DFT results

With SevenNet-l3i5 (machine-learned potential), we obtain for Sc2BiAlO6 [R3] a polycrystalline shear modulus in the Voigt-Reuss-Hill approximation of 68.98 GPa, a Young's modulus (Voigt–Reuss–Hill average) of 178.2 GPa, an elastic modulus C11 of 267.4 GPa, an elastic modulus C12 of 127.4 GPa, an elastic modulus C13 of 81.00 GPa and an elastic modulus C33 of 197.1 GPa.

With PET-OMat-S (machine-learned potential), we obtain for TiWRuAg [#99] a polycrystalline shear modulus in the Voigt-Reuss-Hill approximation of 59.62 GPa, a Young's modulus (Voigt–Reuss–Hill average) of 157.6 GPa, an elastic modulus C11 of 266.9 GPa, an elastic modulus C12 of 121.3 GPa, an elastic modulus C13 of 134.5 GPa and an elastic modulus C33 of 133.3 GPa.

With SevenNet-l3i5+D3(BJ) (machine-learned potential), we obtain for GaAlP2 [P3m1] a polycrystalline shear modulus in the Voigt-Reuss-Hill approximation of 40.56 GPa, a Young's modulus (Voigt–Reuss–Hill average) of 105.4 GPa, an elastic modulus C11 of 144.4 GPa, an elastic modulus C12 of 62.65 GPa, an elastic modulus C13 of 49.28 GPa and an elastic modulus C33 of 176.5 GPa.

With SevenNet-l3i5 (machine-learned potential), we obtain for cubic PbHfO3 [Pm-3m] (started as Pmmm) a polycrystalline shear modulus in the Voigt-Reuss-Hill approximation of 82.20 GPa, a Young's modulus (Voigt–Reuss–Hill average) of 211.6 GPa, an elastic modulus C11 of 314.2 GPa, an elastic modulus C12 of 91.15 GPa, an elastic modulus C44 of 66.91 GPa and a total energy with respect to the Pm-3m structure of 0.00 meV atom⁻¹.

Calculations on 1T-HfS2 [P-3m1] with LDA yield a polycrystalline shear modulus in the Voigt-Reuss-Hill approximation of 32.88 GPa, a Young's modulus (Voigt–Reuss–Hill average) of 79.40 GPa, an elastic modulus C11 of 157.2 GPa, an elastic modulus C12 of 30.48 GPa and an elastic modulus C13 of 9.55 GPa.

With MACE-MPA-0 (machine-learned potential), we obtain for CoAl5 [#167] a polycrystalline shear modulus in the Voigt-Reuss-Hill approximation of 30.00 GPa, a Young's modulus (Voigt–Reuss–Hill average) of 82.28 GPa, an elastic modulus C11 of 146.2 GPa, an elastic modulus C12 of 80.10 GPa, an elastic modulus C13 of 89.79 GPa and an elastic modulus C33 of 147.0 GPa.

Calculations on CaNiO2 [#166] with MACE-MPA-0 (machine-learned potential) yield a polycrystalline shear modulus in the Voigt-Reuss-Hill approximation of 88.82 GPa, a Young's modulus (Voigt–Reuss–Hill average) of 221.6 GPa, an elastic modulus C11 of 270.0 GPa, an elastic modulus C12 of 104.2 GPa, an elastic modulus C13 of 71.26 GPa and an elastic modulus C33 of 282.5 GPa.

With PET-OMat-S (machine-learned potential), we obtain for WSiO4 [#119] a polycrystalline shear modulus in the Voigt-Reuss-Hill approximation of 22.13 GPa, a Young's modulus (Voigt–Reuss–Hill average) of 57.27 GPa, a highest zone-center phonon frequency of the computed cell of 1018 cm⁻¹ and a Poisson's ratio (Voigt–Reuss–Hill average) of 0.294.